Simulation summary

Compound, Space group, Case, Functional, Volume [Å³ per atom]
Hf2ZrIr6Pt3, C2/m, -0.75% isotropic strain within the (001) plane, HSEsol, 15
CdVAlO4, Imma, -, HISS, 11